Computed values

KCl2 [C2/m], (010) surface, 8.7 Å film; HLE17; ionization potential: 7.40 eV
Hf2SnS5Se [Cm]; DFT-LDA (remark: doubtful); hole mass (harmonic mean over directions): 0.522 m_e
Cu4O3 [I41/amd], Ge substituting for O (site 2 of 2), 8.33% Ge; DFT (PBEsol) (remark: doubtful: the cells may be in different spin or electronic states, so their differences needn't come from the stated change); density of states within about 0.4 eV of the Fermi level: 0.419 states/eV per atom; spin polarisation near the Fermi level: 1.87 %; net spin moment of the cell: 0.841 μB; largest spin moment on one atom: 0.262 μB
IrO2 [P42/mnm], (101) surface, 12.9 Å film; HSE06 hybrid DFT (remark: doubtful: it includes the strain energy of another functional's geometry); surface energy: 1.95 J/m²
AgAlS2 [P3m1], Bi substituting for Al, 1 in 9; r2SCAN+rVV10; substitution energy: 2.93 eV
YNb2B6, (10-10)-oriented film, about 14 Å thick ({11-20} on the underlying hexagonal axes), with V for the outermost Nb; r2SCAN meta-GGA (remark: doubtful: this method may have relaxed the cell to another structure than the given one); density of states within about 0.2 eV of the Fermi level: 0.202 states/eV per atom
MgCd6ZnSe8 [P-42m], neutral Cd vacancy (site 2 of 3), 32-atom cell; DFT-LDA; net spin moment of the cell: 0.001 μB; largest spin moment on one atom: 0.000 μB
scheelite-type lutetium orthophosphate(001) surface, 8.2 Å film; DFT (PBEsol); ionization potential: 7.30 eV
AuInSb(11-20) surface [P3m1], 6.1 Å film; SOGGA; work function: 4.40 eV
Mg4RhAu2Ag [R-3m], substitutional Sn on the Mg site (next to 3 Ag, 4 Au, 6 Mg and 1 Rh), 1 in 16; MS0 (remark: doubtful: it includes the strain energy of another functional's geometry); substitution energy: 0.56 eV
Heusler MnFe2Ge(110) surface, 4.0 Å film; r2SCAN+SOC; density of states within about 0.2 eV of the Fermi level: 0.605 states/eV per atom; largest spin moment on one atom: 3.981 μB; largest orbital moment on one atom, in size: 0.046 μB
Rh4Zn2SnSi [P4/mmm], neutral Rh vacancy, 32-atom cell; rev-vdW-DF2; density of states within about 0.4 eV of the Fermi level: 0.341 states/eV per atom
In3Ga3P2As4 [P1], neutral In-on-As antisite (site 1 of 4), 24-atom cell, from the pure elements; DFT-LDA (remark: doubtful: it includes the strain energy of another functional's geometry); formation energy: 1.53 eV
In7NP6 [Cm], As substituting for P (site 3 of 3), 1 in 12; rVV10 (remark: doubtful: it includes the strain energy of another functional's geometry); substitution energy: 0.10 eV
ordered Mg0.125Zn0.875O [C2], neutral Zn vacancy defect (site 4 of 4), 32-atom cell; DFT (PBEsol) (remark: doubtful: the moment doesn't fit the electron count, so bands are partly filled on this k-mesh); net spin moment of the cell: 1.804 μB; largest spin moment on one atom: 0.237 μB
BaRh6Si4 [P-6m2], substitutional Ge on the Si site (9-fold site), 1 in 12; PET-OMAD-S (machine-learned potential); substitution energy: 0.96 eV
TiNi6Ge6 [P6/mmm]; MACE-MPA-0 (machine-learned potential); formation energy: -0.34 eV per atom
V5Al2C3 [R-3m]; rev-vdW-DF2; density of states within about 0.4 eV of the Fermi level: 0.519 states/eV per atom
Zr2Pt2GaAl [P-6m2], Hg substituting for Ga, 1 in 6; HSE12; density of states within about 0.4 eV of the Fermi level: 0.488 states/eV per atom
K3Nb2BiO9 [P-3m1], S substituting for O (next to 2 Nb), 1 in 18; r2SCAN meta-GGA; calculated widest gap near the Fermi level: 0.548 eV; calculated gap between filled and empty levels: 0.193 eV
Ti4NbC3N2 [R-3m], neutral C-on-N antisite, 40-atom cell; r2SCAN meta-GGA; mean outward shift of the defect site's first shell of neighbours: -0.010 Å; largest shift of a host atom: 0.017 Å
CoPdNi2 [P-6m2], (11-20) surface, 3.8 Å film; HSE06 hybrid DFT (remark: doubtful: it includes the strain energy of another functional's geometry); surface energy: 1.29 J/m²
LaAg5 [F-43m], neutral Ag-on-La antisite, 24-atom cell, La-rich; r2SCAN+D4; formation energy: 2.48 eV
TiMnTe8 [P422]; r2SCAN meta-GGA (remark: doubtful); formation energy: -0.26 eV per atom